- beta-gallium sesquioxide [C2/m, monoclinic], substitutional lanthanum impurity at the gallium site (La<sub>Ga</sub>), oct. Ga site, uncharged, defect conc. 1E20/cm³: PBEsol (partly with r²SCAN force constants) + T-matrix and Boltzmann transport (remark: the same calculation in r2SCAN missed its lab check; the longest shear waves are probably too slow) mode-averaged phonon-defect scattering rate at ν = 1 THz 6.8 ns⁻¹
- the gas-phase dissociation MoOCl(OMe) → MoOCl + OCH3: PBE0-D3(BJ)//ωB97X-D3(BJ) (remark: not checked against measurements) bond dissociation energy at 0 K 3.95 eV
- O at an interstitial site in amorphous In-Zn oxide (In:Zn = 1:2 at. ratio), charge -2, as an oxide ion, with O bonded to Zn at 1.97 Å, Zn at 1.99 Å, Zn at 2.13 Å, In at 2.20 Å: r²SCAN (remark: a learned potential made the glass) wavenumber of the highest harmonic normal mode of the defect in a frozen host 523 cm^-1, net charge on that O (Bader partitioning) -1.29 e
- titanium monoaluminide [P4/mmm, tetragonal], L10 structure, in tension along [001], other stresses relaxed: r²SCAN minimum phonon frequency over q-points commensurate with a small supercell at a tensile strain of 12.5% (excluding acoustic modes at Γ, imaginary given as negative) 0.30 THz, minimum phonon frequency over q-points commensurate with a small supercell at a tensile strain of 17.5% (excluding acoustic modes at Γ, imaginary given as negative) 2.31 THz